We ran GGA-PBEsol on the marcasite-type nickel diantimonide(0 1 0) surface (slab thickness = 15.9 Å) (remark: doubtful: it includes the strain energy of another functional's geometry) and found that its specific surface energy is 0.96 J m-2.